{"compound": "a-InGaO (In:Ga = 1:2)", "system": "O atom (neighbours Ga at 1.83 Å (which has 4 O), Ga at 2.04 Å (5 O), Ga at 2.06 Å (5 O), Ga at 2.10 Å (5 O)), sample 8, generated by quenching, no defect introduced, smeared by 1 eV, energy axis anchored to the peak position measured for ZnO", "method": "r²SCAN with half a core hole", "remark": "not checked against measurements; a learned potential made the glass", "O K-edge XAS peak cross-section (1st of 2 peaks) [Mb]": 1.03, "oxygen K-edge photoabsorption cross section at peak 2 of 2 [Mb]": 1.01}
{"compound": "a-InGaZnO4 at a low density of 5.24 g/cm³", "system": "O atom (neighbours Ga at 1.83 Å (which has 4 O), Zn at 1.93 Å (4 O), Zn at 1.95 Å (4 O)), sample 8, generated by quenching, no defect introduced, smeared by 1 eV, energy axis anchored to the peak position measured for ZnO", "method": "LAK with a full core hole on r²SCAN geometries", "remark": "not checked against measurements; a learned potential made the glass", "O K-edge XAS peak cross-section (1st of 2 peaks) [Mb]": 1.18, "oxygen K-edge photoabsorption cross section at peak 2 of 2 [Mb]": 0.47}